At the HSEsol level, Ga4BP5 [I-4m2] shows a calculated direct gap Eg,dir of 1.339 eV.